crystal; symmetry; method; shear modulus of elasticity [GPa]; modulus of elasticity [GPa]; Poisson's ratio σ; D_calc [g cm⁻³]; modulus of hydrostatic compression [GPa]; elastic anisotropy (universal index)
Hf2NbCo2; Immm; r²SCAN; 49.0; 134; 0.37; 11.5; 170; 0.31
Mn2Ni9Al; P4/mmm; r²SCAN; 98.5; 252; 0.28; 8.30; 191; 1.2
C16H8S4Se4; P-1; r2SCAN+rVV10; 6.1; 15.6; 0.28; 2.29; 10.2; 2.5
Ba2Au3Sn4Sb; P-4m2; r²SCAN; 20.0; 53.8; 0.35; 8.76; 58.3; 0.24
CrV2S6; P2/c; r2SCAN+rVV10; 22.0; 54.9; 0.25; 3.50; 32.1; 5.4
Ti4CuAu; P4/mmm; r²SCAN; 58.9; 155; 0.32; 7.78; 140; 1.5
Ba3Rh2RuO9; R3m; r²SCAN; 46.1; 121; 0.31; 6.90; 109; 0.58
La3CoGe; P21/m; r²SCAN; 13.0; 35.7; 0.37; 6.75; 45.2; 2.6